First-principles data

vacuum-separated HfO₂ (-111) slab containing 6 cation layers and constructed from the monoclinic structure (space group P21/c), with 2 H2O taken up on each face, doped with 1 Ti for Hf per 44 Å² cell, dopants in the outermost cation layer by PBEsol on r2SCAN+rVV10 geometries (remark: not checked against measurements; sensitive to the arrangement of H) → change on doping in the vacuum-level step (face near the dopants minus far face) 0.14 eV
a free-standing (-111) film of 6 cation layers cut from monoclinic (P21/c) HfO2, with 2 H2O taken up on each face, doped with 2 N for O and 1 O vacancy per 44 Å² cell, dopants in the outermost cation layer by r2SCAN+rVV10 (remark: not checked against measurements; sensitive to the arrangement of H) → change on doping in the vacuum-level step (face near the dopants minus far face) -0.78 eV
vacuum-separated HfO₂ (-111) slab containing 6 cation layers and constructed from the monoclinic structure (space group P21/c), with 2 H2O taken up on each face, doped with 1 Si for Hf per 44 Å² cell, dopants in the second cation layer by LDA on r2SCAN+rVV10 geometries (remark: not checked against measurements; sensitive to the arrangement of H) → change on doping in the vacuum-level step (face near the dopants minus far face) -0.65 eV
a free-standing (001) film of 6 cation layers cut from polar orthorhombic (Pca21) ZrO2, polar axis c, 1×2 cell, with 2 × (OH⁻ added on the positive face and H⁺ added on the negative face), doped with 1 Mg for Zr and 1 O vacancy per 53 Å² cell, dopants in the outermost cation layer at the polarization's negative face by r2SCAN+rVV10 (remark: not checked against measurements; sensitive to the arrangement of H) → change on doping in the vacuum-level step (polarization's positive face minus polarization's negative face) -1.05 eV